Computed values

HSE06 on r²SCAN+rVV10 geometries run on HfO2 in the tetragonal P42/nmc structure with La replacing 6.25% of the cations, charge-balanced by vacancies on 1.56% of the O sites, in-plane lattice fixed to the polar phase's (001) plane at -1% biaxial strain, most stable orientation of this phase, one Hf30La2O63 special quasirandom structure (remark: not checked against measurements; the tetragonal cell is distorted, and is tetragonal only on average) finished: highest occupied level relative to that of the polar Pca2_1 film, aligned at the anions = 0.07 eV, anion-aligned conduction band edge, with the polar Pca21 film's conduction band edge as zero = 0.80 eV
HSE06 on r²SCAN+rVV10 geometries run on m-phase Hf0.5Zr0.5O2 (P21/c) containing aluminum at 6.25% and tantalum at 6.25% of all cations, in-plane lattice fixed to the polar phase's (001) plane at 0% biaxial strain, most stable orientation of this phase, one Hf14Zr14Al2Ta2O64 special quasirandom structure (remark: not checked against measurements) finished: highest occupied level relative to that of the polar Pca2_1 film, aligned at the anions = -0.04 eV, anion-aligned conduction band edge, with the polar Pca21 film's conduction band edge as zero = -0.22 eV
HSE06 on r²SCAN+rVV10 geometries run on ZrO2 in the tetragonal P42/nmc structure with In replacing 6.25% of the cations, charge-balanced by vacancies on 1.56% of the O sites, in-plane lattice fixed to the polar phase's (111) plane at 0% biaxial strain, most stable orientation of this phase, one Zr30In2O63 special quasirandom structure (remark: not checked against measurements) finished: highest occupied level relative to that of the polar Pca2_1 film, aligned at the anions = -0.13 eV, anion-aligned conduction band edge, with the polar Pca21 film's conduction band edge as zero = 0.15 eV
HSE06 on r²SCAN+rVV10 geometries run on polar orthorhombic HfO2 (space group Pca2_1) with 6.25% of the cations replaced by Y and 6.25% by Ta, in-plane lattice fixed to the polar phase's (001) plane at -2% biaxial strain, most stable orientation of this phase, one Hf28Y2Ta2O64 special quasirandom structure (remark: not checked against measurements) finished: highest occupied level relative to that of the polar Pca2_1 film, aligned at the anions = -0.05 eV, anion-aligned conduction band edge, with the polar Pca21 film's conduction band edge as zero = -0.07 eV
HSE06 on r²SCAN+rVV10 geometries run on ZrO2:Sc (Pca2₁, 12.5% cation-site substitution, 3.12% of O sites vacant for charge balance), in-plane lattice fixed to the polar phase's (001) plane at -2% biaxial strain, most stable orientation of this phase, one Zr28Sc4O62 special quasirandom structure (remark: not checked against measurements; the polar phase is strongly distorted) finished: highest occupied level relative to that of the polar Pca2_1 film, aligned at the anions = -0.12 eV, anion-aligned conduction band edge, with the polar Pca21 film's conduction band edge as zero = -0.20 eV
HSE06 on r²SCAN+rVV10 geometries run on ZrO2:Er (Pca2₁, 6.25% cation-site substitution, 1.56% of O sites vacant for charge balance), in-plane lattice fixed to the polar phase's (111) plane at +2% biaxial strain, most stable orientation of this phase, one Zr30Er2O63 special quasirandom structure (remark: not checked against measurements; 4f levels left out) finished: highest occupied level relative to that of the polar Pca2_1 film, aligned at the anions = 0.00 eV, anion-aligned conduction band edge, with the polar Pca21 film's conduction band edge as zero = 0.00 eV
HSE06 on r²SCAN+rVV10 geometries run on centrosymmetric orthorhombic (Pbcn) HfO2 with La dopants on 6.25% and Nb dopants on 6.25% of the metal sites, in-plane lattice fixed to the polar phase's (001) plane at 0% biaxial strain, most stable orientation of this phase, one Hf28La2Nb2O64 special quasirandom structure (remark: not checked against measurements) finished: highest occupied level relative to that of the polar Pca2_1 film, aligned at the anions = -0.30 eV, anion-aligned conduction band edge, with the polar Pca21 film's conduction band edge as zero = 0.13 eV
HSE06 on r²SCAN+rVV10 geometries run on antipolar o-Hf0.5Zr0.5O2 (Pbca) with 12.5% Sc cation substitution compensated by 3.12% vacancies on the O sublattice, in-plane lattice fixed to the polar phase's (111) plane at 0% biaxial strain, most stable orientation of this phase, one Hf14Zr14Sc4O62 special quasirandom structure (remark: not checked against measurements) finished: highest occupied level relative to that of the polar Pca2_1 film, aligned at the anions = -0.10 eV, anion-aligned conduction band edge, with the polar Pca21 film's conduction band edge as zero = -0.04 eV
HSE06 on r²SCAN+rVV10 geometries run on Hf0.5Zr0.5O2:Sr (Pca2₁, 3.12% cation-site substitution, 1.56% of O sites vacant for charge balance), in-plane lattice fixed to the polar phase's (111) plane at +3% biaxial strain, most stable orientation of this phase, one Zr16Hf15SrO63 special quasirandom structure (remark: not checked against measurements) finished: highest occupied level relative to that of the polar Pca2_1 film, aligned at the anions = 0.00 eV, anion-aligned conduction band edge, with the polar Pca21 film's conduction band edge as zero = 0.00 eV
HSE06 on r²SCAN+rVV10 geometries run on O-deficient, N-doped tetragonal HfO2 (P42/nmc) with 3.12% N on anion sites and 1.56% compensating vacancies on O sites, Hf32O61N2 supercell in its lowest-energy orientation, clamped to the -2% biaxially strained (001) plane of the polar phase (remark: not checked against measurements; the tetragonal cell is distorted, and is tetragonal only on average) finished: highest occupied level relative to that of the polar Pca2_1 film, aligned at the anions = 0.34 eV, anion-aligned conduction band edge, with the polar Pca21 film's conduction band edge as zero = 0.65 eV
HSE06 on r²SCAN+rVV10 geometries run on Sn-doped monoclinic Hf0.5Zr0.5O2 (P21/c) with 6.25% of cation sites substituted, in-plane lattice fixed to the polar phase's (111) plane at -2% biaxial strain, most stable orientation of this phase, one Hf15Zr15Sn2O64 special quasirandom structure (remark: not checked against measurements; the monoclinic phase is strongly distorted) finished: highest occupied level relative to that of the polar Pca2_1 film, aligned at the anions = -0.15 eV, anion-aligned conduction band edge, with the polar Pca21 film's conduction band edge as zero = 0.08 eV
HSE06 on r²SCAN+rVV10 geometries run on ZrO2 in the tetragonal P42/nmc structure with Ca replacing 6.25% of the cations, charge-balanced by vacancies on 3.12% of the O sites, in-plane lattice fixed to the polar phase's (001) plane at 0% biaxial strain, most stable orientation of this phase, one Zr30Ca2O62 special quasirandom structure (remark: not checked against measurements; the polar phase is strongly distorted; the tetragonal cell is distorted, and is tetragonal only on average) finished: highest occupied level relative to that of the polar Pca2_1 film, aligned at the anions = -0.08 eV, anion-aligned conduction band edge, with the polar Pca21 film's conduction band edge as zero = 0.10 eV
HSE06 on r²SCAN+rVV10 geometries run on Hf0.5Zr0.5O2:Ba (Pca2₁, 3.12% cation-site substitution, 1.56% of O sites vacant for charge balance), in-plane lattice fixed to the polar phase's (001) plane at +2% biaxial strain, most stable orientation of this phase, one Zr16Hf15BaO63 special quasirandom structure (remark: not checked against measurements) finished: highest occupied level relative to that of the polar Pca2_1 film, aligned at the anions = -0.10 eV, anion-aligned conduction band edge, with the polar Pca21 film's conduction band edge as zero = 0.11 eV